DFT results

Within r2SCAN+rVV10, Bi11In20RuSe48 (space group P1) is found to have a ρ_calc of 6.19 g/cm^3, a ΔE vs. competing phases of 126 meV atom⁻¹, an E_coh of 3.18 eV per atom and a N(EF) of 0.00 per eV per atom.
Ag7Zn(P2O7)4 (space group C2, monoclinic) was studied in HSE06, where its ρ_calc equals 4.54 g/cm^3 and its ΔE vs. competing phases equals 57 meV atom⁻¹.
Within r2SCAN+rVV10, Sb2AsSe (space group R-3m, rhombohedral) is found to have a magnetization M of 0.00 μB/atom.
CdZn4Te5 (space group P3m1) was studied in r2SCAN+rVV10, where its ρ_calc equals 5.73 g/cm^3, its ΔE vs. competing phases equals 18 meV atom⁻¹ and its E_coh equals 2.57 eV per atom.